Computed values

1. Hf2(CN2)N2 [P-3m1]: r2SCAN meta-GGA density 8.22 g/cm³, energy above competing phases -38 meV/atom, cohesive energy 6.96 eV/atom
2. Zr15RhSi16 [C2]: r2SCAN meta-GGA net magnetic moment 0.00 μB/atom
3. LiUO3 [R3c]: r2SCAN+U net magnetic moment 0.00 μB/atom
4. Sc2PtSi [Amm2]: r2SCAN meta-GGA density 6.99 g/cm³, energy above competing phases 12 meV/atom, cohesive energy 5.69 eV/atom, states at Fermi level 0.45 per eV per atom
5. Ga2SbP [I-42d]: HSE06+D3 volume 23.3 Å³/atom
6. Pb31TcSe32 [I4/mmm]: r2SCAN+rVV10 formation energy -0.63 eV/atom
7. Eu4In2N [I41/amd]: r2SCAN meta-GGA calculated band gap 0.00 eV
8. SrZn2O3 [Pmn21]: HSE06 hybrid DFT net magnetic moment 0.00 μB/atom
9. Li2CdSiSe4 [I-4]: r2SCAN+rVV10 density 4.09 g/cm³, energy above competing phases 7 meV/atom, cohesive energy 3.47 eV/atom
10. HfRe2 [P63/mmc], (10-12) surface: r2SCAN meta-GGA surface energy 3.12 J/m2
11. stannite copper zinc germanium sulfide: derived from a search for surface states (r2SCAN+rVV10) share of the crystal's semilocal gap that the face keeps 100 %
12. CaThV2O8 [I-4m2]: r2SCAN meta-GGA net magnetic moment 0.00 μB/atom